{"compound": "wurtzite beryllium monoxide", "system": "Er at the Be position (Er_Be)", "method": "DD-RSH-CAM", "nearest-neighbour distance dNN of Er (neighbour: O), charge +1 [Å]": 2.03, "erbium displacement from the lattice site in the +1 charge state [Å]": 0.05, "nearest-neighbour distance dNN of Er (neighbour: O), charge 0 [Å]": 2.06, "erbium displacement from the lattice site in the 0 charge state [Å]": 0.16, "nearest-neighbour distance dNN of Er (neighbour: O), charge -1 [Å]": 2.04, "erbium displacement from the lattice site in the -1 charge state [Å]": 0.30}